Computed values

Crystal  Symmetry  Case  Method  Remark  Result
YTl2BiSe2S2  P2/m  -  evGW0@r²SCAN  -  theoretical bandgap 1.16 eV
AlCuTe₂  #6  -  r²SCAN+D3(BJ)  without LO-TO splitting  ω_max(Γ) 352 1/cm
SnSe₂  #166  -  rev-vdW-DF2  -  density of states N(E) averaged over approximately EF ± 0.2 eV 0.220 states/eV per atom; ⟨vF⟩ 2.615 10⁵ m/s
Cd₂La  #191  -  HISS  -  density of states N(E) averaged over approximately EF ± 0.4 eV 0.666 states/eV per atom
K2TlInBr4  P2/m  -  DFT (r2SCAN)  -  unit-cell parameter a 8.107 angstrom; unit-cell parameter b 4.682 angstrom; c 8.187 angstrom; ρ_calc 4.059 g/cm^3; mean nearest-neighbour distance 3.307 angstrom; lattice parameter β (conventional cell) 109.3 deg
Ga₂In₃P₃As₂  #44  under biaxial strain of -1% in the (001) plane  DFT (PBEsol)  -  lowest q = 0 optical phonon frequency ν_opt (minus sign if imaginary) 47.43 1/cm
SnGa₂Sr₃Si  #44  +0.75% shear, axes [001] and [100]  DFT (r2SCAN)  -  mean nearest-neighbour distance 2.878 angstrom; shortest Sn–neighbor distance in the first coordination shell 2.662 angstrom; d_max from Sn to its first coordination shell 2.668 angstrom
CaSrLi₂Sb₂  #164  -  DFT (r2SCAN)  -  heat of formation -1.12 eV per atom